First-principles data

Ca2La2MgTi3O12 [P1, No. 1] was studied in DFT-r2SCAN, where its incompressibility K equals 158 GPa.

Ba4SiAs4 [P42/nmc, No. 137] was studied in r2SCAN+rVV10, where its Vzz at the Ba nucleus equals 5.34 ×10²¹ V/m², its quadrupole asymmetry parameter for barium equals 0.97, its magnitude of CQ(Ba) equals 30.5 MHz, its highest nuclear quadrupole resonance frequency of barium equals 17.4 MHz, its Vzz at the Si nucleus equals 0.17 ×10²¹ V/m² and its quadrupole asymmetry parameter for silicon equals 0.00.